Calculated properties

trigonal Nb3TiC2Ge2 (space group P3m1) by r2SCAN meta-GGA → lattice constant a 3.200 Å, lattice constant c 12.71 Å, density 7.303 g/cm³, mean distance to the nearest neighbour 2.316 Å
orthorhombic TaCd (space group Cmme) by RPA@r2SCAN → formation energy 0.09 eV per atom
orthorhombic LiAgCu4Ga2S8 (space group Amm2) by r2SCAN meta-GGA → lattice constant a 7.636 Å, lattice constant b 7.657 Å, lattice constant c 10.33 Å, density 4.204 g/cm³, mean distance to the nearest neighbour 2.282 Å, shortest distance from Ga to its first shell of neighbours 2.262 Å
rhombohedral CsTmS2 (space group R-3m), (0001) biaxial strain, ε = -1% by r2SCANh → largest spin moment on one atom 1.925 μB
ScNi4Zn (space group F-43m), +1.5% biaxial strain in the (001) plane by HSE06 hybrid DFT → density of states within about 0.2 eV of the Fermi level 0.400 states/eV per atom, energy relative to the unstrained cell 3.619 meV/atom, mean in-plane stress, positive in tension 3.027 GPa
triclinic C4H4TlI3N2 (space group P-1), +1.5% uniaxial strain parallel to [010] by DFT-LDA (remark: doubtful) → mean electron effective mass 2.24 electron masses
orthorhombic Sr4Pd3Sn (space group Pmm2) by DFT (PBEsol) → density of states within about 0.2 eV of the Fermi level 0.578 states/eV per atom
Co4IrPtNi2Al8 (space group Fmm2) by r2SCAN meta-GGA → reflectance at 589 nm 44.11 %, refractive index at 589 nm 2.279, extinction coefficient at 589 nm 2.358, refractive index at 193 nm 2.347, extinction coefficient at 193 nm 2.042
trigonal MnTaNb (space group P3m1), in the TiTaNb lattice by MACE-MPA-0 (machine-learned potential) → bulk modulus 49 GPa
triclinic C6F8O4 (space group P-1), -1.5% uniaxial strain parallel to [100] by r2SCAN+D3(BJ) (remark: doubtful) → mean electron effective mass 4.90 electron masses
rhombohedral CsRhS2 (space group R-3m) by r2SCAN meta-GGA → shear modulus (Hill average) 38.93 GPa, Young's modulus (Hill average) 98.43 GPa, elastic constant C11 145.1 GPa, elastic constant C12 42.23 GPa, elastic constant C13 39.57 GPa
tetragonal TaPt7 (space group I4/mmm) by mBEEF (remark: doubtful: it includes the strain energy of another functional's geometry) → formation energy -0.43 eV per atom
rhombohedral CsSrCaO6Cl (space group R3) by HSE06 hybrid DFT → calculated band gap 3.58 eV
tetragonal ZrCrCu (space group P4/nmm) by DFT (PBEsol) (remark: not the ground state; doubtful) → formation energy 0.16 eV per atom
orthorhombic CaRuIn (space group Pnma) by r2SCAN+rVV10 → volume 21.6 Å³ per atom
WV2S2Se4 (space group P3m1) by rev-vdW-DF2 → density of states within about 0.2 eV of the Fermi level 0.318 states/eV per atom, spin polarisation near the Fermi level -6.24 %, largest spin moment on one atom 0.804 μB